Formula, Space group, Case, Method, Lowest optical phonon at the zone centre (negative if imaginary) [cm⁻¹]
LaRh₂Si₂N, "I4/mmm, no. 139", "+4.5% (100) biaxial strain, out-of-plane dimension fixed", PET-OMAD-S (machine-learned potential), 49.40